Compound, Symmetry, Case, Functional, Remark, Substitutional energy [eV]
MoTi2, No. 139, "Zr dopant on a Ti site (Zr(Ti)), 1 in 18", PBEsol, -, 0.20
Al4Ga2N3P3, No. 8, "Si dopant on a Ga site (Si(Ga)) (4-fold site), 1 in 4", LDA, doubtful: it includes the strain energy of another functional's geometry, 0.40
Rh5Mo3, No. 38, "W dopant on a Mo site (W(Mo)) (site 3 of 3), 1 in 12", optB88-vdW, doubtful: it includes the strain energy of another functional's geometry, -0.01
BN, F-43m, "As substituting for B, 1 in 27", HSE06, -, 14.14
VMgO3, No. 63, "Fe dopant on a vanadium site (Fe(V)), 1 in 8", r2SCAN+rVV10, -, 4.03
Y5Ge3, No. 193, "Sb dopant on a Ge site (Sb(Ge)), 1 in 12", vdW-DF3-opt2, doubtful: it includes the strain energy of another functional's geometry, -0.30
barium uranate (BaUO4), No. 57, "Pb dopant on a Ba site (Pb(Ba)), 1 in 4", HSE06, -, 4.65
TaS2, R-3m, "Li substituting for Ta, 1 in 8", rVV10, -, 0.85
Au4ScCa, No. 123, "Pt dopant on an Au site (Pt(Au)) (next to 5 Au, 4 Ca and 1 Sc), 1 in 16", HSE06, -, -0.08
B2 AlIr, No. 221, "Zr dopant on an Ir site (Zr(Ir)), 1 in 16", PBEsol, -, 2.85
Al4Y3Ge2, No. 157, "Sb dopant on a Ge site (Sb(Ge)), 1 in 6", vdW-DF-C09, doubtful: it includes the strain energy of another functional's geometry, 0.42
Al5Au7, No. 12, "Si dopant on an Al site (Si(Al)) (12-fold site), 1 in 15", HSE06, -, 1.12